We ran PBEsol ΔSCF on r2SCAN+rVV10 geometries on a surface F atom (bonded to Al; 0.3 Å below the adsorbate-free surface's top heavy atom) beside intact adsorbed CO on AlN(0001), with three F for every four top Al atoms (coverage 1.00 per nm²) (remark: its lab check passed, but had no case like this; the slab has an unscreened polarization field; the slab's own field lowers the top's lines by roughly 0.55 eV against the substrate's; a bond of the surface opens) and found that its F 1s BE (vs. E$_{vac}$ of the adsorbate-free surface, one-point calibration to experiment) is 691.07 eV. We ran HSE06 ΔSCF on r2SCAN+rVV10 geometries on an F atom (bonded to Cl) of intact adsorbed ClF3 on clean m-HfO$_{2}$($\bar{1}$11) (at a coverage of 0.76/nm²) (remark: its lab check passed, but had no case like this; at best metastable, as a reacted form is lower; less sure, as electrons probably drifted into a level that the hole pulls down) and found that its F 1s BE (vs. E$_{vac}$ of the adsorbate-free surface, one-point calibration to experiment) is 689.53 eV. We ran HSE06 ΔSCF on r2SCAN+rVV10 geometries on an F atom (bonded to N; one of 3 alike) of intact adsorbed NF3 on clean m-ZrO$_{2}$($\bar{1}$11) (at a coverage of 0.75/nm²) (remark: its lab check passed, but had no case like this; at best metastable, as a reacted form is lower; less sure, as electrons probably drifted into a level that the hole pulls down) and found that its F 1s BE (vs. E$_{vac}$ of the adsorbate-free surface, one-point calibration to experiment) is 694.06 eV. When an added F atom (bonded to 2 Hf at 2.17 to 2.24 Å and 1 W at 2.20 Å; 2.1 Å into the orthorhombic Hf0.5Zr0.5O2 from the electrode's outer plane that the polarization points towards) at F on O's site (2.1 Å into the orthorhombic Hf0.5Zr0.5O2 from the electrode's outer plane that the polarization points towards) in a stack of slab of orthorhombic Hf$_{0.5}$Zr$_{0.5}$O$_{2}$ between the (001) faces of two tungsten electrodes is calculated with PBEsol ΔSCF on r2SCAN geometries (remark: atoms' shifts narrowly missed their lab check; one small model of the interface; the oxide's binding energies are probably too high), the F 1s CEBE (zero at E$_{F}$, scale calibrated to one measured line) is 686.16 eV. When a surface F atom (bonded to Al of the adsorbate; 1.0 Å below the adsorbate-free surface's top heavy atom) beside reacted AlEt3 (split into C4H10AlF (with F from the slab, on F) and C2H5 (on Si)) on Si(100)-(2×1), with one F on each dimer atom (coverage 0.85 per nm²) is calculated with r2SCAN ΔSCF on r2SCAN+rVV10 geometries (remark: its lab check passed, but had no case like this; other products may be lower), the F 1s BE (vs. E$_{vac}$ of the adsorbate-free surface, one-point calibration to experiment) is 690.69 eV. We ran r2SCAN ΔSCF on HSE06 geometries on an added F atom (bonded to 1 Si at 1.57 Å; 1.5 Å into the amorphous SiO2 from the interface) at an O vacancy with added 2 F (charge 0; 0.1 Å into the amorphous SiO2 from the interface) in a stack of (001)-oriented monoclinic HfO$_{2}$ on amorphous SiO$_{2}$ (remark: atoms' shifts narrowly missed their lab check; one small model of the interface; atoms move off their sites) and found that its core-level F 1s binding energy (from the valence band maximum of monoclinic HfO2, calibrated to one measured line) is 684.05 eV. When a surface F atom (bonded to Si, and to Al of the adsorbate; level with the adsorbate-free surface's top heavy atom) beside intact adsorbed AlEt3 on (0001) surface of β-Si$_{3}$N$_{4}$ with 6.0 F/nm² and 6.0 NH/nm² (at a coverage of 0.67/nm²) is calculated with r2SCAN ΔSCF on r2SCAN+rVV10 geometries (remark: its lab check passed, but had no case like this; at best metastable, as a reacted form is lower), the F 1s BE (vs. E$_{vac}$ of the adsorbate-free surface, one-point calibration to experiment) is 692.53 eV. When an F atom (bonded to P of the surface) of reacted SF6 (split into F3S (with no bond to the surface), 2 × F (on In) and F (on P)) on pristine InP(110) (at a coverage of 0.68/nm²) is calculated with r2SCAN ΔSCF on r2SCAN+rVV10 geometries (remark: its lab check passed, but had no case like this; other products may be lower), the F 1s BE (vs. E$_{vac}$ of the adsorbate-free surface, one-point calibration to experiment) is 690.82 eV.